DFT results

r2SCAN+rVV10 predicts that the band of the scissor of SiH2 bonded to Cl and Si (one mode per cell) at the reacting site after the step SiH2Cl2(g) → SiH2Cl* + Cl* (at the two atoms of one dimer (bare Si and bare Si)) on otherwise H-covered Si(001)-2×1 (2.4 nm² cell) (remark: not checked against measurements; this method's intensities are noisy on Si and Ge, and weak ones by twofold or more; the product may have lower forms) has an IR band intensity per simulation cell (electric field along the surface normal) of 8.3 km/mol.
PBEsol predicts that the band of the antisymmetric deformation of CH3 bonded to N (the lower in wavenumber of 2 such; 3 modes per cell) at the reacting site after the step Ge-H* + Hf(NEtMe)4 → Ge-Hf(NEtMe)3* + HNEtMe on Ge(100)-(2×1), with one H on each dimer atom (1.3 nm² cell) (remark: not checked against measurements; the product may have lower forms; rough, from few k-points) has a per-cell infrared absorption intensity summed over x and y in the surface plane of 80 km/mol.
PBEsol predicts that the band of the Si-O stretch of OH bonded to Si (mixed with the motion of the slab's own bonds; the lower in wavenumber of 2 such; one mode per cell) on α-quartz SiO2(0001) with 9.7 geminal silanols per nm² (A_cell = 1.4 nm²) (remark: not checked against measurements; less sure, as it couples to atoms that were held) has an IR band intensity per simulation cell (electric field along the surface normal) of 400 km/mol.
r2SCAN+rVV10 gives the band of the O-H stretch of hydrogen-bonded OH bonded to two Hf (the higher in wavenumber of 2 such; one mode per cell) at the reacting site after the step O-H* + SiMe3(NMe2) → O-SiMe3* + HNMe2 on HfO₂(001) (monoclinic, hydroxylated, 7.6 bridging OH/nm²) (A_cell = 1.1 nm²) (remark: not checked against measurements; the product may have lower forms) an IR band intensity per simulation cell (electric field along the surface normal) of 1.7 km/mol.
rev-vdW-DF2 predicts that the band of the symmetric Si-C stretch of CH3 bonded to Si (one mode per cell) at the reacting site after the step O-H* + SiMe3(NMe2) → O-SiMe3* + HNMe2 on hydroxylated α-Al₂O₃(0001) with a bridging OH density of 15.3 nm⁻² (A_cell = 1.4 nm²) (remark: not checked against measurements; the product may have lower forms) has an IR band intensity per simulation cell (electric field along the surface normal) of 1.8 km/mol.
PBEsol gives the band of the antisymmetric N-H stretch of NH2 bonded to Si (2 modes per cell) at the reacting site after the step N-MoF5* + NH3 → N-MoF4(NH2)* + HF (earlier: MoF6 binds at N-H and loses F as HF; one surface proton had also moved) on NH₂/NH-terminated β-Si₃N₄(0001) (6.0 NH₂ nm⁻², 6.0 NH nm⁻²) (A_cell = 1.5 nm²) (remark: not checked against measurements; the product may have lower forms) an IR band intensity per simulation cell (electric field along the surface normal) of 14 km/mol.
rev-vdW-DF2 gives the band of the Ge-H stretch of GeH bonded to two Ge and Si (one mode per cell) at the reacting site before the step Si-H* + Hf(NMe2)4 → Si-Hf(NMe2)3* + HNMe2 on Si₀.₅Ge₀.₅(100)-(2×1):H (one H bonded to each dimer atom) (A_cell = 1.2 nm²) (remark: not checked against measurements; one random arrangement of the alloy) an IR band intensity per simulation cell (electric field along the surface normal) of 18 km/mol.
PBEsol gives the band of the symmetric Ru-O stretch of O bonded to C and three Ru (mixed with the skeletal bend at Ru bonded to O and 9 Ru; motion of the slab's own bonds; one mode per cell) at the reacting site before the step OMe* + H* → MeOH (earlier: MeOH dissociates at a bond to H) on bare Ru(0001) (1.0 nm² cell) (remark: not checked against measurements) an IR band intensity per simulation cell (electric field along the surface normal) of 0.3 km/mol.
PBEsol predicts that the band of the rock of CH3 bonded to Si (the 3rd highest in wavenumber of 3 such; one mode per cell) at the reacting site after the step SiMe3(NMe2) → SiMe3* + NMe2* on bare AlN(10-10) (A_cell = 0.9 nm²) (remark: not checked against measurements; the product may have lower forms; rough, from few k-points) has a per-cell infrared absorption intensity summed over x and y in the surface plane of 73 km/mol.
PBEsol gives the band of the Al-Cl stretch of Cl bonded to Al (one mode per cell) at the reacting site after the step MoOCl4 → MoOCl3* + Cl* on bare Al(111) surface (A_cell = 1.1 nm²) (remark: not checked against measurements; the product may have lower forms) an IR band intensity per simulation cell (electric field along the surface normal) of 6.8 km/mol.
PBEsol gives the band of the Si-H stretch of SiH2 bonded to two Si (2 modes per cell) at the reacting site after the step Si2H6(g) → Si2H5* + H* (at the two atoms of one dimer (bare Si and bare Si)) on clean Si0.75Ge0.25(001)-2×1 (A_cell = 2.4 nm²) (remark: not checked against measurements; the product may have lower forms; rough, from few k-points) a per-cell infrared absorption intensity summed over x and y in the surface plane of 83 km/mol.